Simulation summary

According to DFT (r2SCAN), SrW2O6 (#162) has a volumetric mass density of 7.103 g/cc, an average nearest-neighbour interatomic distance of 2.038 Å, an a-axis length of 5.376 Å, a unit cell dimension c of 5.150 Å and an average distance from the Sr site to its 6 nearest neighbors of 2.559 Å.
According to LAK, anticotunnite lithium oxide (remark: doubtful: it includes the strain energy of another functional's geometry) has a ΔEf of -1.93 eV/atom. In experiments on Li2O (cubic, Fm-3m), the formation enthalpy is -597.9 kJ/mol, or -2.066 eV/atom (298.15 K).